Hole carriers in BaGaAlS4 (P4/nbm) was studied in r2SCAN + spin-orbit coupling, where its thermopower at 600 K for a doping level of 1e+18 cm⁻³ equals 692 μV/K, its thermopower at 600 K for a doping level of 1e+19 cm⁻³ equals 494 μV/K, its thermopower at 600 K for a doping level of 1e+20 cm⁻³ equals 300 μV/K and its thermopower at 600 K for a doping level of 1e+21 cm⁻³ equals 122 μV/K.
Within HSE06 + spin-orbit coupling, hole carriers in Sr2AgBi (Fm-3m) is found to have a thermopower at 600 K for a doping level of 1e+18 cm⁻³ of -40 μV/K, a thermopower at 600 K for a doping level of 1e+19 cm⁻³ of -6 μV/K, a thermopower at 600 K for a doping level of 1e+20 cm⁻³ of 123 μV/K and a thermopower at 600 K for a doping level of 1e+21 cm⁻³ of 64 μV/K.
Within r2SCAN + spin-orbit coupling, electrons in Y3AgO6 (P-1) (remark: The undoped crystal's own electrons and holes change the coefficient by 10 μV/K or more up to 10¹⁸ per cm³ at 900 K, and the second set's often at heavier doping and lower temperature too. Those values hang on the gap, and on giving electrons and holes the same relaxation time. r2SCAN usually makes a gap too narrow. HSE06 gives these bands a gap of 2.47 eV) is found to have a thermopower at 600 K for a doping level of 1e+18 cm⁻³ of -686 μV/K, a thermopower at 600 K for a doping level of 1e+19 cm⁻³ of -488 μV/K, a thermopower at 600 K for a doping level of 1e+20 cm⁻³ of -292 μV/K and a thermopower at 600 K for a doping level of 1e+21 cm⁻³ of -119 μV/K.
Within r2SCAN + spin-orbit coupling, holes in Na2MgGeO4 (Pc) (remark: The holes are so heavy that they may hop rather than move in bands, which the calculation assumes) is found to have a thermopower at 600 K for a doping level of 1e+18 cm⁻³ of 848 μV/K, a thermopower at 600 K for a doping level of 1e+19 cm⁻³ of 649 μV/K, a thermopower at 600 K for a doping level of 1e+20 cm⁻³ of 451 μV/K and a thermopower at 600 K for a doping level of 1e+21 cm⁻³ of 255 μV/K.
CB electrons in TiFe4Si3 (P4/mmm) was studied in r2SCAN + spin-orbit coupling (remark: The undoped crystal's own electrons and holes change the coefficient by 10 μV/K or more up to 10²⁰ per cm³ at 300 K, up to 10²¹ at 600 K and up to 10²¹ at 900 K, and the second set's often at heavier doping and lower temperature too. Those values, of which some even have their sign reversed, hang on the gap, and on giving electrons and holes the same relaxation time. HSE06 gives these bands a gap of 1.10 eV), where its thermopower at 600 K for a doping level of 1e+18 cm⁻³ equals 152 μV/K, its thermopower at 600 K for a doping level of 1e+19 cm⁻³ equals 144 μV/K, its thermopower at 600 K for a doping level of 1e+20 cm⁻³ equals 0 μV/K and its thermopower at 600 K for a doping level of 1e+21 cm⁻³ equals -246 μV/K.
Hole carriers in NH4Ge3O4(BO4) (P-1) was studied in r2SCAN + spin-orbit coupling (remark: The holes are so heavy that they may hop rather than move in bands, which the calculation assumes), where its thermopower at 600 K for a doping level of 1e+18 cm⁻³ equals 775 μV/K, its thermopower at 600 K for a doping level of 1e+19 cm⁻³ equals 576 μV/K, its thermopower at 600 K for a doping level of 1e+20 cm⁻³ equals 377 μV/K and its thermopower at 600 K for a doping level of 1e+21 cm⁻³ equals 174 μV/K.
Within r2SCAN + spin-orbit coupling, CB electrons in Ca2P2S6 (P21/c) is found to have a thermopower at 600 K for a doping level of 1e+18 cm⁻³ of -728 μV/K, a thermopower at 600 K for a doping level of 1e+19 cm⁻³ of -530 μV/K, a thermopower at 600 K for a doping level of 1e+20 cm⁻³ of -334 μV/K and a thermopower at 600 K for a doping level of 1e+21 cm⁻³ of -152 μV/K.
Within HSE06 + spin-orbit coupling, hole carriers in glaserite tripotassium sodium disulfate (remark: The holes are so heavy that they may hop rather than move in bands, which the calculation assumes) is found to have a thermopower at 600 K for a doping level of 1e+18 cm⁻³ of 858 μV/K, a thermopower at 600 K for a doping level of 1e+19 cm⁻³ of 660 μV/K, a thermopower at 600 K for a doping level of 1e+20 cm⁻³ of 461 μV/K and a thermopower at 600 K for a doping level of 1e+21 cm⁻³ of 262 μV/K.
Hole carriers in Sn2(PO4)Cl (tin(II) chloride phosphate) (Ama2) was studied in r2SCAN + spin-orbit coupling, where its thermopower at 600 K for a doping level of 1e+18 cm⁻³ equals 611 μV/K, its thermopower at 600 K for a doping level of 1e+19 cm⁻³ equals 415 μV/K, its thermopower at 600 K for a doping level of 1e+20 cm⁻³ equals 236 μV/K and its thermopower at 600 K for a doping level of 1e+21 cm⁻³ equals 98 μV/K.
Within r2SCAN + spin-orbit coupling, holes in Zn4Se3S (P-43m) is found to have a thermopower at 600 K for a doping level of 1e+18 cm⁻³ of 617 μV/K, a thermopower at 600 K for a doping level of 1e+19 cm⁻³ of 420 μV/K, a thermopower at 600 K for a doping level of 1e+20 cm⁻³ of 233 μV/K and a thermopower at 600 K for a doping level of 1e+21 cm⁻³ of 100 μV/K.
Within r2SCAN + spin-orbit coupling, hole carriers in As2Te2S (R-3m) (remark: The undoped crystal's own electrons and holes change the coefficient by 10 μV/K or more up to 10¹⁸ per cm³ at 600 K and up to 10¹⁹ at 900 K, and the second set's often at heavier doping and lower temperature too. Those values hang on the gap, and on giving electrons and holes the same relaxation time. r2SCAN usually makes a gap too narrow. HSE06 gives these bands a gap of 0.81 eV) is found to have a thermopower at 600 K for a doping level of 1e+18 cm⁻³ of 622 μV/K, a thermopower at 600 K for a doping level of 1e+19 cm⁻³ of 475 μV/K, a thermopower at 600 K for a doping level of 1e+20 cm⁻³ of 282 μV/K and a thermopower at 600 K for a doping level of 1e+21 cm⁻³ of 119 μV/K.
Holes in PtSO4 (P42/m) was studied in r2SCAN + spin-orbit coupling, where its thermopower at 600 K for a doping level of 1e+18 cm⁻³ equals 809 μV/K, its thermopower at 600 K for a doping level of 1e+19 cm⁻³ equals 611 μV/K, its thermopower at 600 K for a doping level of 1e+20 cm⁻³ equals 413 μV/K and its thermopower at 600 K for a doping level of 1e+21 cm⁻³ equals 220 μV/K.
Within r2SCAN + spin-orbit coupling, electrons in BaScS2F (P4/mmm) is found to have a thermopower at 600 K for a doping level of 1e+18 cm⁻³ of -525 μV/K, a thermopower at 600 K for a doping level of 1e+19 cm⁻³ of -329 μV/K, a thermopower at 600 K for a doping level of 1e+20 cm⁻³ of -152 μV/K and a thermopower at 600 K for a doping level of 1e+21 cm⁻³ of -46 μV/K.
Within HSE06 + spin-orbit coupling, CB electrons in AgAlSeS (Cc) is found to have a thermopower at 600 K for a doping level of 1e+18 cm⁻³ of -380 μV/K, a thermopower at 600 K for a doping level of 1e+19 cm⁻³ of -192 μV/K and a thermopower at 600 K for a doping level of 1e+20 cm⁻³ of -61 μV/K.
CB electrons in β-tantalum oxynitride (P21/c) was studied in r2SCAN + spin-orbit coupling, where its thermopower at 600 K for a doping level of 1e+18 cm⁻³ equals -596 μV/K, its thermopower at 600 K for a doping level of 1e+19 cm⁻³ equals -399 μV/K, its thermopower at 600 K for a doping level of 1e+20 cm⁻³ equals -216 μV/K and its thermopower at 600 K for a doping level of 1e+21 cm⁻³ equals -107 μV/K.
CB electrons in YBi2O4Br (P4/mmm) was studied in r2SCAN + spin-orbit coupling, where its thermopower at 600 K for a doping level of 1e+18 cm⁻³ equals -436 μV/K, its thermopower at 600 K for a doping level of 1e+19 cm⁻³ equals -243 μV/K and its thermopower at 600 K for a doping level of 1e+20 cm⁻³ equals -89 μV/K.
Holes in Ca5As3F (I4/mcm) was studied in HSE06 + spin-orbit coupling, where its thermopower at 600 K for a doping level of 1e+18 cm⁻³ equals 522 μV/K, its thermopower at 600 K for a doping level of 1e+19 cm⁻³ equals 329 μV/K, its thermopower at 600 K for a doping level of 1e+20 cm⁻³ equals 171 μV/K and its thermopower at 600 K for a doping level of 1e+21 cm⁻³ equals 64 μV/K.
Within HSE06 + spin-orbit coupling, electrons in YSeS (Immm) is found to have a thermopower at 600 K for a doping level of 1e+18 cm⁻³ of -660 μV/K, a thermopower at 600 K for a doping level of 1e+19 cm⁻³ of -462 μV/K, a thermopower at 600 K for a doping level of 1e+20 cm⁻³ of -265 μV/K and a thermopower at 600 K for a doping level of 1e+21 cm⁻³ of -76 μV/K.
Within HSE06 + spin-orbit coupling, CB electrons in 6R-calcium disilicide (R-3m) is found to have a thermopower at 600 K for a doping level of 1e+18 cm⁻³ of -21 μV/K, a thermopower at 600 K for a doping level of 1e+19 cm⁻³ of -21 μV/K, a thermopower at 600 K for a doping level of 1e+20 cm⁻³ of -20 μV/K and a thermopower at 600 K for a doping level of 1e+21 cm⁻³ of -15 μV/K.
Within HSE06 + spin-orbit coupling, CB electrons in LiSO3F (lithium fluorosulfonate) (C2/m) is found to have a thermopower at 600 K for a doping level of 1e+18 cm⁻³ of -524 μV/K, a thermopower at 600 K for a doping level of 1e+19 cm⁻³ of -328 μV/K and a thermopower at 600 K for a doping level of 1e+20 cm⁻³ of -147 μV/K.
Holes in SrBiO2(NO3) (Cm) was studied in r2SCAN + spin-orbit coupling, where its thermopower at 600 K for a doping level of 1e+18 cm⁻³ equals 692 μV/K, its thermopower at 600 K for a doping level of 1e+19 cm⁻³ equals 494 μV/K, its thermopower at 600 K for a doping level of 1e+20 cm⁻³ equals 298 μV/K and its thermopower at 600 K for a doping level of 1e+21 cm⁻³ equals 120 μV/K.
Hole carriers in GaTaO4 (gallium tantalate) (I41md) was studied in r2SCAN + spin-orbit coupling, where its thermopower at 600 K for a doping level of 1e+18 cm⁻³ equals 666 μV/K, its thermopower at 600 K for a doping level of 1e+19 cm⁻³ equals 468 μV/K, its thermopower at 600 K for a doping level of 1e+20 cm⁻³ equals 273 μV/K and its thermopower at 600 K for a doping level of 1e+21 cm⁻³ equals 105 μV/K.
Within HSE06 + spin-orbit coupling, CB electrons in Cu2MgSiSeS3 (Cm) is found to have a thermopower at 600 K for a doping level of 1e+18 cm⁻³ of -414 μV/K, a thermopower at 600 K for a doping level of 1e+19 cm⁻³ of -225 μV/K and a thermopower at 600 K for a doping level of 1e+20 cm⁻³ of -97 μV/K.
Hole carriers in zircon-type bismuth vanadate was studied in HSE06 + spin-orbit coupling, where its thermopower at 600 K for a doping level of 1e+18 cm⁻³ equals 647 μV/K, its thermopower at 600 K for a doping level of 1e+19 cm⁻³ equals 450 μV/K, its thermopower at 600 K for a doping level of 1e+20 cm⁻³ equals 258 μV/K and its thermopower at 600 K for a doping level of 1e+21 cm⁻³ equals 105 μV/K.
Hole carriers in Hf3GeO8 (P-43m) was studied in HSE06 + spin-orbit coupling, where its thermopower at 600 K for a doping level of 1e+18 cm⁻³ equals 894 μV/K, its thermopower at 600 K for a doping level of 1e+19 cm⁻³ equals 696 μV/K, its thermopower at 600 K for a doping level of 1e+20 cm⁻³ equals 498 μV/K and its thermopower at 600 K for a doping level of 1e+21 cm⁻³ equals 298 μV/K.
Within r2SCAN + spin-orbit coupling, CB electrons in CuCoZrS4 (Imma) (remark: The undoped crystal's own electrons and holes change the coefficient by 10 μV/K or more up to 10¹⁸ per cm³ at 300 K, up to 10²⁰ at 600 K and up to 10²⁰ at 900 K, and the second set's often at heavier doping and lower temperature too. Those values hang on the gap, and on giving electrons and holes the same relaxation time. r2SCAN usually makes a gap too narrow) is found to have a thermopower at 600 K for a doping level of 1e+18 cm⁻³ of -54 μV/K, a thermopower at 600 K for a doping level of 1e+19 cm⁻³ of -180 μV/K, a thermopower at 600 K for a doping level of 1e+20 cm⁻³ of -286 μV/K and a thermopower at 600 K for a doping level of 1e+21 cm⁻³ of -134 μV/K.
CB electrons in NaHoS2 (R-3m) was studied in HSE06, where its thermopower at 600 K for a doping level of 1e+18 cm⁻³ equals -620 μV/K, its thermopower at 600 K for a doping level of 1e+19 cm⁻³ equals -422 μV/K, its thermopower at 600 K for a doping level of 1e+20 cm⁻³ equals -230 μV/K and its thermopower at 600 K for a doping level of 1e+21 cm⁻³ equals -80 μV/K.
CB electrons in herzenbergite (tin monosulfide) was studied in r2SCAN + spin-orbit coupling (remark: The undoped crystal's own electrons and holes change the coefficient by 10 μV/K or more up to 10¹⁸ per cm³ at 600 K and up to 10¹⁹ at 900 K, and the second set's often at heavier doping and lower temperature too. Those values hang on the gap, and on giving electrons and holes the same relaxation time. r2SCAN usually makes a gap too narrow. HSE06 gives these bands a gap of 0.66 eV), where its thermopower at 600 K for a doping level of 1e+18 cm⁻³ equals -397 μV/K, its thermopower at 600 K for a doping level of 1e+19 cm⁻³ equals -247 μV/K and its thermopower at 600 K for a doping level of 1e+20 cm⁻³ equals -93 μV/K.
Electrons in Al3O3N (R-3m) was studied in r2SCAN + spin-orbit coupling, where its thermopower at 600 K for a doping level of 1e+18 cm⁻³ equals -461 μV/K, its thermopower at 600 K for a doping level of 1e+19 cm⁻³ equals -267 μV/K and its thermopower at 600 K for a doping level of 1e+20 cm⁻³ equals -102 μV/K.
CB electrons in CuSbAs2 (I-42d) was studied in r2SCAN + spin-orbit coupling (remark: The undoped crystal's own electrons and holes change the coefficient by 10 μV/K or more up to 10²⁰ per cm³ at 300 K, up to 10²⁰ at 600 K and up to 10²¹ at 900 K, and the second set's often at heavier doping and lower temperature too. Those values, of which some even have their sign reversed, hang on the overlap, and on giving electrons and holes the same relaxation time. r2SCAN can close a real gap. HSE06 gives these bands no gap), where its thermopower at 600 K for a doping level of 1e+18 cm⁻³ equals 0 μV/K, its thermopower at 600 K for a doping level of 1e+19 cm⁻³ equals -1 μV/K, its thermopower at 600 K for a doping level of 1e+20 cm⁻³ equals -18 μV/K and its thermopower at 600 K for a doping level of 1e+21 cm⁻³ equals -64 μV/K.
Electrons in Y2AgCuO4 (P-6m2) was studied in HSE06 + spin-orbit coupling, where its thermopower at 600 K for a doping level of 1e+18 cm⁻³ equals -587 μV/K, its thermopower at 600 K for a doping level of 1e+19 cm⁻³ equals -390 μV/K, its thermopower at 600 K for a doping level of 1e+20 cm⁻³ equals -204 μV/K and its thermopower at 600 K for a doping level of 1e+21 cm⁻³ equals -91 μV/K.
Holes in LiNbO2 (R3m) was studied in r2SCAN + spin-orbit coupling, where its thermopower at 600 K for a doping level of 1e+18 cm⁻³ equals 550 μV/K, its thermopower at 600 K for a doping level of 1e+19 cm⁻³ equals 353 μV/K, its thermopower at 600 K for a doping level of 1e+20 cm⁻³ equals 170 μV/K and its thermopower at 600 K for a doping level of 1e+21 cm⁻³ equals 61 μV/K.